- ZrRu (111)/KErS2 (0001) interface: r2SCAN+rVV10 with HSE06 band edges (remark: this method failed a lab check: a barrier's change between two metals on one substrate; 4f levels left out) Φ_Bn 2.89 eV, Φ_Bp 0.312 eV